Simulation summary

Task: estimate the r²SCAN result for a neutral Pd vacancy defect in PdGeTe (space group P213, #198) (cell size N_atoms = 24).
Answer: mean radial shift ⟨Δr⟩ of the defect's first neighbours (negative if inward) 0.217 Å and largest displacement magnitude among host-lattice atoms 0.595 Å

Q: What does r²SCAN give for a neutral Rb vacancy defect in Rb2Zn3S4 (space group Ibam, #72) (cell size N_atoms = 36) (remark: doubtful: the result may have an error that comes from the set-up or the analysis)?
A: The mean radial shift ⟨Δr⟩ of the defect's first neighbours (negative if inward) is -0.043 Å.

Q: What does r²SCAN give for neutral antisite Zn on the Ga sublattice (site 5 of 6) in ZnGa6SnN8 (space group Pm, #6) (cell size N_atoms = 32)?
A: The mean radial shift ⟨Δr⟩ of the defect's first neighbours (negative if inward) is 0.058 Å and the largest displacement magnitude among host-lattice atoms is 0.073 Å.

Q: What does r²SCAN give for a neutral S vacancy defect (site 5 of 8) in MgCd4Zn3S8 (space group Pm, #6) (cell size N_atoms = 32)?
A: The mean radial shift ⟨Δr⟩ of the defect's first neighbours (negative if inward) is -0.451 Å and the largest displacement magnitude among host-lattice atoms is 0.507 Å.

Q: What does r²SCAN give for a neutral Mg vacancy in MgAu2O4 (space group C2/c) (28-atom cell)?
A: The mean radial shift ⟨Δr⟩ of the defect's first neighbours (negative if inward) is 0.137 Å and the largest displacement magnitude among host-lattice atoms is 0.406 Å.

Q: What does r²SCAN give for a neutral Pd-on-Au antisite (next to 1 Al, 7 Au and 4 Pd) in PdAu3Al (space group C2/m) (30-atom cell)?
A: The mean radial shift ⟨Δr⟩ of the defect's first neighbours (negative if inward) is -0.020 Å and the largest displacement magnitude among host-lattice atoms is 0.066 Å.

Task: estimate the r²SCAN result for a neutral Mo-on-Ti antisite (next to 11 Mo and 3 Ti) in Ti3Mo13 (space group Amm2) (32-atom cell) (remark: doubtful: the result may have an error that comes from the set-up or the analysis).
Answer: mean radial shift ⟨Δr⟩ of the defect's first neighbours (negative if inward) -0.005 Å

Task: estimate the r²SCAN result for neutral antisite Mg on the Pt sublattice (site 5 of 5) in Mg3ScPt12 (space group P4/mmm, #123) (cell size N_atoms = 32).
Answer: mean radial shift ⟨Δr⟩ of the defect's first neighbours (negative if inward) 0.026 Å and largest displacement magnitude among host-lattice atoms 0.116 Å

Q: What does r²SCAN give for a neutral Ge vacancy defect (next to 2 Ge and 2 Si) in ordered Ge0.4Si0.6 (space group I-4m2, #119) (cell size N_atoms = 50)?
A: The mean radial shift ⟨Δr⟩ of the defect's first neighbours (negative if inward) is -0.304 Å and the largest displacement magnitude among host-lattice atoms is 0.442 Å.

Q: What does r²SCAN give for a neutral Co vacancy defect in Nb3Co (space group Pm-3n, #223) (cell size N_atoms = 32)?
A: The mean radial shift ⟨Δr⟩ of the defect's first neighbours (negative if inward) is 0.027 Å and the largest displacement magnitude among host-lattice atoms is 0.029 Å.

Q: What does r²SCAN give for a neutral Sb vacancy defect in Sr5Ge2Sb (space group Fmmm, #69) (cell size N_atoms = 32)?
A: The mean radial shift ⟨Δr⟩ of the defect's first neighbours (negative if inward) is 0.049 Å and the largest displacement magnitude among host-lattice atoms is 0.175 Å.

Task: estimate the r²SCAN result for a neutral W vacancy defect in V2W (space group Fd-3m, #227) (cell size N_atoms = 24).
Answer: mean radial shift ⟨Δr⟩ of the defect's first neighbours (negative if inward) -0.017 Å and largest displacement magnitude among host-lattice atoms 0.087 Å

Task: estimate the r²SCAN result for a neutral Ag vacancy defect in CaAg2AlS4 (space group I-42m, #121) (cell size N_atoms = 32).
Answer: mean radial shift ⟨Δr⟩ of the defect's first neighbours (negative if inward) 0.010 Å and largest displacement magnitude among host-lattice atoms 0.281 Å

Task: estimate the PBEsol result for neutral antisite Ti on the Mg sublattice in MgTi3Co4 (space group R-3m, #166) (cell size N_atoms = 32).
Answer: mean radial shift ⟨Δr⟩ of the defect's first neighbours (negative if inward) -0.034 Å and largest displacement magnitude among host-lattice atoms 0.090 Å

Q: What does r²SCAN+rVV10 give for a neutral Ag vacancy defect in Ag2TcI6 (space group R-3, #148) (cell size N_atoms = 36)?
A: The mean radial shift ⟨Δr⟩ of the defect's first neighbours (negative if inward) is -0.044 Å and the largest displacement magnitude among host-lattice atoms is 0.111 Å.

Q: What does r²SCAN+rVV10 give for a neutral Se vacancy defect (next to 2 Co and 2 Ti) in TiCo2Se3 (space group P21/m, #11) (cell size N_atoms = 24)?
A: The mean radial shift ⟨Δr⟩ of the defect's first neighbours (negative if inward) is 0.033 Å and the largest displacement magnitude among host-lattice atoms is 0.150 Å.